DFT results

TaW2CN2 (P3m1, #156) / PBE / E_form: -0.43 eV per atom
Zn4S2SeTe (P3m1, #156) / SevenNet-0+D3(BJ) (machine-learned potential) / E_form: -0.65 eV per atom
HfWTi2O8 (Pmm2, #25) / r2SCAN (remark: doubtful: it includes the strain energy of another functional's geometry) / E_form: -2.92 eV per atom
Zn3SSe2 (Immm, #71) / LDA (remark: doubtful: it includes the strain energy of another functional's geometry) / E_form: -0.46 eV per atom
Bi5SbSe2Te7 (P3m1, #156) / r²SCAN+D3(BJ) / E_form: -0.28 eV per atom
As4AlGaN3P3 (P3m1, #156) / LDA / E_form: 0.11 eV per atom
Cd3P2 (Pn-3m, #224) / rSCAN (remark: doubtful: it includes the strain energy of another functional's geometry) / E_form: 0.07 eV per atom; vs experiment: Cd3P2 (P42/nmc): formation enthalpy = -27.4 kcal/mol (298 K)
C15 HfNi2 / r2SCAN / E_form: -0.47 eV per atom
SiGe7 (Pmm2, #25) / PET-MAD-S 1.6 (machine-learned potential) / E_form: 0.00 eV per atom
LaBiAl2O6 (P42/mcm, #132) / PBE+D3 (remark: doubtful: it includes the strain energy of another functional's geometry) / E_form: -2.80 eV per atom
Mg3WS6 (Fm-3m, #225) / r2SCAN / E_form: -0.42 eV per atom
tetragonal TlInTe2 (I4/mcm) / revTPSS (remark: doubtful: it includes the strain energy of another functional's geometry) / E_form: -0.36 eV per atom
KLaNb2O6 (P4/mmm, #123) / PBEsol / E_form: -2.87 eV per atom
In2AlN2Sb (Imm2) / PBEsol / E_form: -0.05 eV per atom
In5GaPAs5 (P3m1, #156) / PET-OMat-S+D3(BJ) (machine-learned potential) / E_form: -0.17 eV per atom
Pd2Ag3Cu2Ga (Pmmm, #47) / PBE / E_form: -0.15 eV per atom
GeSi5C6 (P31m, #157) / PET-OMAD-S+D3(BJ) (machine-learned potential) / E_form: -0.20 eV per atom
NaCrSnO4 (Imma) / PBE+U / E_form: -2.19 eV per atom
FePt2Ni2 (Imm2, #44) / PBE (remark: doubtful: it includes the strain energy of another functional's geometry) / E_form: -0.10 eV per atom
Pb2ZrTiO6 (I4mm) / r²SCAN+rVV10 / E_form: -2.68 eV per atom
SnSi3C2Ge2 (Pmm2, #25) / r2SCAN / E_form: 0.30 eV per atom
Pb2HfRuO6 (P4/mmm, #123) / r2SCAN (remark: doubtful: it includes the strain energy of another functional's geometry) / E_form: -1.90 eV per atom
SnO2 (P6222, #180) / PBE / E_form: -1.26 eV per atom; vs experiment: SnO2 (rutile, P42/mnm): formation enthalpy = -138.8 kcal/mol
CuPt-ordered Ga2AsSb / PET-OMAD-S (machine-learned potential) / E_form: -0.19 eV per atom